First-principles data

Within r2SCAN, CeCmO4 (space group I41/amd) is found to have a bulk modulus of 184 GPa.
Within r2SCAN, ordered Hf0.75Zr0.25O2 (space group P-1) is found to have a bulk modulus of 236 GPa.
V2O3F (space group Cmcm) was studied in r2SCAN+U, where its bulk modulus equals 143 GPa.
SrLaGd2Cu2TaO10 (space group P-1) was studied in r2SCAN+U, where its bulk modulus equals 133 GPa.